crystal, symmetry, case, functional, remark, total magnetisation of a 2-atom cell strained 20% in tension [Bohr magnetons], total magnetisation of a 2-atom cell strained 22.5% in tension [Bohr magnetons], total magnetisation of a 2-atom cell strained 25% in tension [Bohr magnetons], total magnetisation of a 2-atom cell strained 27.5% in tension [Bohr magnetons], total magnetisation of a 2-atom cell strained 30% in tension [Bohr magnetons], total magnetisation of a 2-atom cell strained 32.5% in tension [Bohr magnetons]
CoFe, Pm-3m, "stretched along [111], otherwise unconstrained", DFT (PBEsol), past the first instability in PBEsol, 4.61, 4.63, 4.65, 4.66, 4.68, 4.69